With HSE, we obtain for a neutral antimony antisite on the arsenic site (site 5 of 5) in Al6As5Sb (Pm) (cell size N_atoms = 24) a calculated largest eigenvalue gap in the neighborhood of the Fermi level of 1.443 eV and a calculated ε(lowest unoccupied) − ε(highest occupied) of 1.443 eV.

With r²SCAN, we obtain for cesium at the potassium position in potassium tritelluride (Pnma) (site fraction 1/24) a calculated largest eigenvalue gap in the neighborhood of the Fermi level of 0.864 eV and a calculated ε(lowest unoccupied) − ε(highest occupied) of 0.864 eV.

With HSE12, we obtain for BiKSSe (R3m) a calculated largest eigenvalue gap in the neighborhood of the Fermi level of 2.131 eV and a calculated ε(lowest unoccupied) − ε(highest occupied) of 2.131 eV.

With HSE06+SOC, we obtain for antimony at the sulfur position (site 1 of 2) in AlGaS3 (R32) (site fraction 1/24) a calculated largest eigenvalue gap in the neighborhood of the Fermi level of 0.870 eV, a calculated ε(lowest unoccupied) − ε(highest occupied) of 0.870 eV, a M_tot per cell of 0.961 μB, a largest single-site spin moment (m_max) of 0.368 μB and a maximum absolute site-resolved orbital moment m_orb of 0.006 μB.

Calculations on arsenic at the oxygen position (site 1 of 2) in minium (lead(II,IV) oxide) (site fraction 1/16) with LDA (remark: doubtful) yield a calculated largest eigenvalue gap in the neighborhood of the Fermi level of 0.493 eV. In the lab, Pb3O4 (P42/mbc) shows a band gap of 2.1 eV (n-type).

Calculations on ruthenium at the tantalum position in barium metatantalate (P-31m) (x_Ru = 25%) with HSE yield a calculated largest eigenvalue gap in the neighborhood of the Fermi level of 2.492 eV, a calculated ε(lowest unoccupied) − ε(highest occupied) of 2.492 eV, a M_tot per cell of 3 μB and a largest single-site spin moment (m_max) of 2.187 μB. Measurements on undoped BaTa2O6 (orthorhombic) find a band gap of 4.1 eV.

With BEEF-vdW, we obtain for bismuth at the mercury position in CdHg2S3 (C2) (site fraction 1/8) a calculated largest eigenvalue gap in the neighborhood of the Fermi level of 0.923 eV and a calculated ε(lowest unoccupied) − ε(highest occupied) of 0.000 eV.

Calculations on aluminum at the manganese position (8-fold site) in La3Mn2O14Sb3 (R-3m) (site fraction 1/4) with PBE0 (remark: doubtful: the moment doesn't fit the electron count, so bands are partly filled on this k-mesh) yield a calculated largest eigenvalue gap in the neighborhood of the Fermi level of 2.172 eV, a calculated ε(lowest unoccupied) − ε(highest occupied) of 0.000 eV, a M_tot per cell of 15 μB and a largest single-site spin moment (m_max) of 4.454 μB.